DFT results

V3Mn (Cmmm), +2.4% uniaxial strain along [001]
functional: r2SCAN meta-GGA
density of states within about 0.2 eV of the Fermi level: 0.966 states/eV per atom